The (110) surface of NbCu2Zn3 in P4/mmm, #123 (film thickness 6.0 Å) was studied in LDA, where its electron work function equals 4.28 eV.
The (10-10) surface of Fe2Co in P-3m1 (6.9 Å film) was studied in r2SCAN, where its electron work function equals 4.29 eV.
Within r2SCAN, the (100) surface of Mn2Fe5 in P-1 (8.7 Å film) is found to have an electron work function of 4.08 eV.
The (100) surface of BaGaAl in P4/nmm (8.9 Å film) was studied in SCAN+rVV10, where its electron work function equals 2.81 eV.